Computed values

Formula & Space group & Case & Method & Remark & Result \\
\hline
Nb4As2O & No. 187 & - & PBEsol & - & density of states within about 0.2 eV of the Fermi energy 0.355 states/eV per atom \\
InAlO3 & R32 & -3.6% biaxial strain in the (10-10) plane & PBE & - & strain energy 29.05 meV atom⁻¹; average in-plane stress (tensile positive) -11.93 GPa \\
Ru2MoTi & No. 123 & - & PBEsol & - & bulk modulus 267 GPa \\
ordered In0.5Al0.5N & No. 156 & +2% [0001] uniaxial strain & PET-MAD-S 1.6 (machine-learned potential) & - & volume per atom 13.0 Å³/atom \\
AlAsO4 & No. 154 & - & PBE+D3(BJ) & - & lowest optical phonon frequency at Γ (imaginary shown as negative) 50.40 1/cm \\
SnSSe & No. 156 & ordered P3m1 structure with 20% unlike-atom pairs & PET-OMat-S+D3(BJ) (machine-learned potential) & - & volume per atom 24.2 Å³/atom \\
SrB6 & No. 221 & using the LaB6 cell parameters & r²SCAN & - & lowest optical phonon frequency at Γ (imaginary shown as negative) 181.0 1/cm \\
Fe4P & P-43m & - & PBE & doubtful & density of states within about 0.2 eV of the Fermi energy 0.969 states/eV per atom \\
In2AuNi2 & No. 156 & - & r²SCAN & doubtful: it includes the strain energy of another functional's geometry & formation energy per atom -0.16 eV per atom \\
Al8CuRh2Ta & No. 65 & - & PW91 & - & calculated band gap 0.00 eV \\
Sn3P2 & No. 224 & using the Zn3P2 cell parameters & LDA & - & calculated band gap 0.00 eV \\
Hg4S3Te & Cm & - & Stillinger-Weber (force field) & - & polycrystalline shear modulus in the Voigt-Reuss-Hill approximation 20.25 GPa; Young's modulus (Voigt–Reuss–Hill average) 54.63 GPa; ν (Hill average) 0.349; longitudinal sound speed in the polycrystalline material 3.326 km s⁻¹; isotropic aggregate VS 1.602 km s⁻¹; θD from elastic constants 178.7 K \\
Li4MnCo3O8 & R-3m & - & PBE & doubtful & density of states within about 0.4 eV of the Fermi energy 0.269 states/eV per atom; spin polarization near the Fermi level -73.16 % \\
Y2Co2O3S3 & P-4m2 & - & PBE+U & - & total magnetic moment per atom 0.41 μB/atom \\
CuInCl4 & R-3m & - & PBE+D3(BJ) & - & formation energy per atom -0.74 eV per atom \\
TeSe3 & No. 65 & - & MACE-MPA-0 (machine-learned potential) & - & volume per atom 25.6 Å³/atom \\